First-principles data

Pb$_2$Cs$_2$Cl$_3$Br$_3$ [No. 8], (100)-plane biaxial strain: +0.8% / DFT-LDA / volume: 36.7 A^3/atom
ordered AlSe$_{0.5}$S$_{0.5}$, 2D form / PET-OMAD-S (machine-learned potential) / softest optical mode frequency at q = 0 (negative if unstable): 62.56 1/cm
cesium hexafluorozirconate [No. 164] / revPBE / calculated bandgap: 7.12 eV
rhombohedral double perovskite BiBa$_2$SbO$_6$ / HSE06@PBE (remark: doubtful: the step to a band edge, which was taken from another method's bands, may not hold here) / calculated bandgap: 2.97 eV
NiCoGeSi [No. 25], +0.8% strain applied along the [001] axis / PET-OMat-S (machine-learned potential) (remark: doubtful: it relaxed to a cell whose proportions differ from the given one's by over 8%) / volume: 12.3 A^3/atom
TaFeSe$_4$, 2D form / GGA-PBE / electronic density of states near the Fermi level (within about 0.2 eV): 0.286 states/eV per atom / mean 2D Young's modulus: 75.55 N/m
Mo$_6$C$_5$ [No. 12], (001)-plane biaxial strain: -0.8% / GGA-PBE / maximum first-shell bond length around carbon: 2.220 Å / lattice strain Δd/d$_0$ of the (001) planes: 0.603 %
ordered W$_{0.5}$Mo$_{0.5}$O$_3$, 2D form, uniaxial Δa/a$_0$ = +2.4%, with a the shortest lattice vector / HSE06@PBE (remark: doubtful) / electron affinity χ: 6.58 eV